rev-vdW-DF2 on r²SCAN+rVV10 geometries predicts that the reaction Zr-O + HBr → Zr-Br + H-O of one molecule with one Zr-O bond in amorphous phase of ZrO2 (local geometry of one site selected for a low transition state: Zr–O 1.96 Å, Zr–O–Zr 146°, 6 O nearest neighbours at the attacked Zr, 2 Zr at the leaving O) (remark: the same calculation in r2SCAN+rVV10 missed its lab check on reaction energies; a learned potential made the glass; other bonds change too; the search is unsure in glasses with a metal) has an overall reaction energy from the free gas molecule and guest-free glass to the product (negative if downhill) of 0.22 eV.
rev-vdW-DF2//r²SCAN+rVV10 gives the reaction O-H* + MoCl5 → O-MoCl4* + HCl (first ligand exchange) on hydroxylated monoclinic HfO2(-111) with 2.3 terminal and 2.3 bridging OH/nm² (surface supercell of 1.31 nm²) (remark: not checked against measurements) a reaction energy ΔE, separated reactants → separated products of -1.88 eV, an energy of the adsorbed products relative to the separated reactants, before desorption of -2.43 eV and an E_des (product) of 0.55 eV.
rev-vdW-DF2 predicts that cyclo[C(CH3)CH(O)CHCCH]* + O* → cyclo[C(CH3)CCCHCH(O)]* + OH* on Ir(100) (remark: not checked against measurements) has a reaction energy with each species adsorbed separately of -0.12 eV.
RPBE//rev-vdW-DF2 gives the decomposition of CH3NH* into CH3N* and H* over the Mo/Si-terminated (110) facet of MoSi2 in its tetragonal phase (remark: not checked against measurements) a reaction energy with each species adsorbed separately of -0.27 eV.
rev-vdW-DF2 gives the reaction RuH2(PF3)2* → RuH2(PF3)* + PF3* on Al/Ru-terminated RuAl(110) (remark: this method puts whole depositions too far uphill; a bond is so stretched that an adsorbate may be little more than its pieces; a ligand is bound by another atom than usual) a reaction energy with each species adsorbed separately of -0.47 eV.
optB88-vdW//rev-vdW-DF2 gives the elementary step TiI2* + H* → TiI* + HI* on Si/Ti-terminated Ti5Si3(0001) (remark: this method puts whole depositions too far uphill; the program warned about an electronic state) a reaction energy with each species adsorbed separately of 2.94 eV.
rev-vdW-DF2 predicts that the reaction SiH3CH3* → SiH2CH3* + H* on Ni/Si-terminated NiSi(111) precovered with 6.9 Cl per nm² (1.16 nm² cell) (remark: not checked against measurements; the layer rearranges into a higher form than its reference, and a lower one may exist) has a reaction energy with each species adsorbed separately of -0.19 eV.
rev-vdW-DF2 gives the fragmentation of adsorbed CHCHCHCHCH into CHCHCHCH and CH adspecies on Al-terminated Ni2Al3(10-11) (remark: not checked against measurements) a reaction energy with each species adsorbed separately of -0.60 eV.
optB88-vdW//rev-vdW-DF2 gives the reaction HfCp(NH)Cl2* → Hf(HCl)CpNCl* on Hf/N-terminated HfN(100) (remark: this method puts whole depositions too far uphill) a reaction energy with each species adsorbed separately of 3.01 eV.
r²SCAN+rVV10//rev-vdW-DF2 predicts that the reaction HCOOH* → HCO* + OH* on Rh(211) precovered with 9.4 CO per nm² (1.07 nm² cell) (remark: not checked against measurements; the slab's lower magnetic state isn't used) has a reaction energy with each species adsorbed separately of 0.33 eV.
RPBE//rev-vdW-DF2 gives the reaction Al(CH3)(Cp)* → Al(CH3)* + (Cp)* on Al-terminated D023-ZrAl3(110) (remark: this method puts whole depositions too far uphill) a reaction energy with each species adsorbed separately of -0.41 eV.
HSE06-D3(BJ)//r²SCAN+rVV10 predicts that the etch step (*O)3SiF + HCl(g) + NH3(g) → (*O)2SiClF + *OH + NH3(g) (HCl breaking the Si-O back bond, with NH3 as the proton's relay) on α-cristobalite SiO2(101) surface with 4.9 single silanols/nm² (in-plane cell area of 1.63 nm²) (remark: not checked against measurements; the product is barely a minimum) has a reaction energy before product desorption (relative to isolated reactants) of 0.15 eV.
rev-vdW-DF2 gives SiHCl* dissociation to SiCl* and H* on the Co/Si-terminated CoSi(100) surface with 13.7 preadsorbed Si atoms per nm² (A = 1.17 nm²) (remark: not checked against measurements; the surface itself rearranges) a reaction energy with each species adsorbed separately of -0.69 eV.
RPBE//rev-vdW-DF2 predicts that AlCl2(ads) → AlCl(ads) + Cl(ads) on Al/Cu-terminated η2-CuAl(001) in the b < c < a axis setting (remark: this method puts whole depositions too far uphill) has a reaction energy with each species adsorbed separately of -0.07 eV.
optB88-vdW//rev-vdW-DF2 gives HCl* → Cl* + H* on Cl-precovered Ru(0001) (6.9 Cl atoms/nm²) (A = 1.02 nm²) (remark: not checked against measurements; an adsorbed state may be short-lived) a reaction energy with each species adsorbed separately of -0.64 eV.
rev-vdW-DF2//r²SCAN+rVV10 gives the reaction In (second layer) + Si (top layer) → In (top layer) + Si (second layer) (direct exchange between the top two layers; the two bonded atoms swap places directly, with no adatom or vacancy to help) on clean Si(001)-2×1, strained by −3.0% in its plane (2.22 nm² cell) (remark: not checked against measurements; the surface rearranged as it relaxed) an energy change of the reaction of -0.87 eV.